Calculated properties

According to DFT-r2SCAN, BaPt5Ga2 (Immm, No. 71) has a mean Bader basin volume (Ba) of 22.8 Å³, a mean Bader basin volume (Pt) of 20.3 Å³ and a mean Bader basin volume (Ga) of 11.4 Å³.
According to r2SCAN+U, NaCuOsO5 (C2/c) has a mean Bader basin volume (Na) of 9.2 Å³, a mean Bader basin volume (Cu) of 11.8 Å³, a mean Bader basin volume (Os) of 9.2 Å³ and a mean Bader basin volume (O) of 14.2 Å³.
According to r2SCAN+rVV10, CsPbI2Cl (P4/mmm, No. 123) has a mean Bader basin volume (Cs) of 46.2 Å³, a mean Bader basin volume (Pb) of 24.5 Å³, a mean Bader basin volume (I) of 55.5 Å³ and a mean Bader basin volume (Cl) of 39.0 Å³.
At the DFT-r2SCAN level, YBO3 (P-1) shows a mean Bader basin volume (Y) of 12.1 Å³, a mean Bader basin volume (B) of 1.5 Å³ and a mean Bader basin volume (O) of 14.0 Å³.
According to DFT-r2SCAN, La2NiAgZn (P21/m) has a mean Bader basin volume (La) of 25.0 Å³, a mean Bader basin volume (Ni) of 19.3 Å³, a mean Bader basin volume (Ag) of 29.3 Å³ and a mean Bader basin volume (Zn) of 19.2 Å³.
According to r2SCAN+rVV10, K2AgAsI6 (R3) has a mean Bader basin volume (K) of 24.2 Å³, a mean Bader basin volume (Ag) of 25.8 Å³, a mean Bader basin volume (As) of 18.8 Å³ and a mean Bader basin volume (I) of 48.7 Å³.
At the DFT-r2SCAN level, La3Rh2CuIn3 (P-62m, No. 189) shows a mean Bader basin volume (La) of 22.3 Å³, a mean Bader basin volume (Rh) of 25.5 Å³, a mean Bader basin volume (Cu) of 18.3 Å³ and a mean Bader basin volume (In) of 24.0 Å³.
At the DFT-r2SCAN level, MgZr2Pt2 (P4/mbm) shows a mean Bader basin volume (Mg) of 8.3 Å³, a mean Bader basin volume (Zr) of 14.6 Å³ and a mean Bader basin volume (Pt) of 29.7 Å³.
At the r2SCAN+rVV10 level, RbTlAl2Cl8 (R-3, No. 148) shows a mean Bader basin volume (Rb) of 28.8 Å³, a mean Bader basin volume (Tl) of 33.3 Å³, a mean Bader basin volume (Al) of 4.5 Å³ and a mean Bader basin volume (Cl) of 34.4 Å³.
According to DFT-r2SCAN, HfNb3C4 (Cmmm, No. 65) has a mean Bader basin volume (Hf) of 10.7 Å³, a mean Bader basin volume (Nb) of 11.0 Å³ and a mean Bader basin volume (C) of 12.1 Å³.
At the DFT-r2SCAN level, Sc2Rh5Ga (Pbam) shows a mean Bader basin volume (Sc) of 9.3 Å³, a mean Bader basin volume (Rh) of 17.5 Å³ and a mean Bader basin volume (Ga) of 12.5 Å³.
According to DFT-r2SCAN, Sc8Ag2Al (C2/m) has a mean Bader basin volume (Sc) of 17.3 Å³, a mean Bader basin volume (Ag) of 33.0 Å³ and a mean Bader basin volume (Al) of 37.8 Å³.